SevenNet-l3i5+D3(BJ) (machine-learned potential) predicts that Sn$_{\mathrm{Ga}}$ (next to 1 In and 3 Se) in InGaSe$_{2}$ (space group P$\bar{6}$m2) (substituted fraction x = 1/12) has a substitution energy of 0.36 eV.
SevenNet-0 (machine-learned potential) gives W$_{\mathrm{Sb}}$ in Sb$_{2}$Se$_{2}$Te (space group R$\bar{3}$m) (substituted fraction x = 1/14) (remark: doubtful: it includes the strain energy of another functional's geometry) a substitution energy of 0.51 eV.
DFT-LDA predicts that Zn$_{\mathrm{Cd}}$ (site 4 of 7) in Cd$_{7}$S$_{6}$Se (space group P1) (substituted fraction x = 1/14) (remark: doubtful: it includes the strain energy of another functional's geometry) has a substitution energy of -0.33 eV.
DFT (PBEsol) gives Mn$_{\mathrm{Ir}}$ in D019 MoIr$_{3}$ (substituted fraction x = 1/18) a substitution energy of 0.01 eV.
DFT (PBEsol) gives Pt$_{\mathrm{Co}}$ in Ru$_{3}$CoRh$_{2}$Al$_{6}$ (space group Cmmm) (substituted fraction x = 1/4) (remark: doubtful: it relaxed to a cell whose proportions differ from the given one's by over 8%) a substitution energy of -1.29 eV.
PET-OMat-S (machine-learned potential) gives Cl$_{\mathrm{Se}}$ in AgZn$_{2}$GaSe$_{4}$ (space group I$\bar{4}$2m) (substituted fraction x = 1/16) a substitution energy of 0.08 eV.
TM predicts that Pt$_{\mathrm{Ni}}$ in Hf$_{2}$NiAsP (space group P6$_{3}$/mmc) (substituted fraction x = 1/6) (remark: doubtful: it includes the strain energy of another functional's geometry) has a substitution energy of 0.60 eV.
PET-OMat-S (machine-learned potential) predicts that Si$_{\mathrm{In}}$ in InGaSb$_{2}$ (space group C222) (substituted fraction x = 1/8) has a substitution energy of 0.94 eV.
DFT (PBEsol) gives Cl$_{\mathrm{Sn}}$ in antiperovskite Ca$_{3}$SnO (substituted fraction x = 1/7) a substitution energy of 1.37 eV.
DFT (PBEsol) predicts that Au$_{\mathrm{Pd}}$ in Ta$_{3}$Pd (space group Pm$\bar{3}$n) (substituted fraction x = 1/8) has a substitution energy of 0.42 eV.
PET-MAD-S 1.6 (machine-learned potential) gives W$_{\mathrm{Hf}}$ in 1T-hafnium(IV) telluride (space group P$\bar{3}$m1) (substituted fraction x = 1/9) (remark: doubtful: it includes the strain energy of another functional's geometry) a substitution energy of 3.98 eV.
r²SCAN+SOC gives H$_{\mathrm{N}}$ (site 1 of 2) in Nb$_{3}$CN$_{2}$ (space group P2$_{1}$) (substituted fraction x = 1/8) a substitution energy of 2.60 eV.
r²SCAN+rVV10 predicts that Bi$_{\mathrm{Nb}}$ in NbIr (space group P4/mmm) (substituted fraction x = 1/16) has a substitution energy of 2.24 eV.
r²SCAN+D3(BJ)-ATM predicts that P$_{\mathrm{Bi}}$ (site 2 of 2) in barium bismuth oxide (space group R3) (substituted fraction x = 1/8) has a substitution energy of -3.17 eV.
DFT (PBEsol) predicts that W$_{\mathrm{Zr}}$ in cubic zirconium pyrovanadate (space group Pa$\bar{3}$) (substituted fraction x = 1/4) (remark: doubtful) has a substitution energy of 4.02 eV.
HSE06 hybrid DFT gives La$_{\mathrm{Ba}}$ in Ba$_{2}$AuSb (space group P4/mmm) (substituted fraction x = 1/16) a substitution energy of -0.25 eV.
r²SCAN+rVV10 gives Ge$_{\mathrm{Ga}}$ (site 6 of 7) in Ga$_{7}$P$_{6}$As (space group R3m) (substituted fraction x = 1/21) a substitution energy of 1.94 eV.
DFT (PBEsol) predicts that Zr substituting for Ti in TiRhCo4 (space group F-43m) (1 in 4) has a substitution energy of -0.22 eV.
r2SCAN meta-GGA predicts that Pt substituting for Ni in Sc3NiAu2 (space group P4/mmm) (1 in 4) has a substitution energy of -1.80 eV.
HSE06 hybrid DFT predicts that Se$_{\mathrm{S}}$ in Co$_{2}$AgS$_{4}$ (space group I4$_{1}$/amd) (substituted fraction x = 1/16) has a substitution energy of 0.13 eV.
OFR2 gives Zr$_{\mathrm{Ti}}$ in calcite-type titanium(III) borate (substituted fraction x = 1/8) (remark: doubtful: it includes the strain energy of another functional's geometry) a substitution energy of -0.33 eV.
r2SCAN meta-GGA predicts that Er substituting for In in delafossite CuInO2 (space group R-3m) (1 in 7) (remark: doubtful) has a substitution energy of -5.30 eV.
PET-OMAD-S+D3(BJ) (machine-learned potential) predicts that In$_{\mathrm{Mg}}$ in CsRbMg$_{2}$Bi$_{2}$ (space group P4mm) (substituted fraction x = 1/8) has a substitution energy of 0.73 eV.
DFT (PBEsol) gives Ta$_{\mathrm{Ti}}$ in lead zirconate titanate 50/50 (space group R3m) (substituted fraction x = 1/4) a substitution energy of 1.14 eV.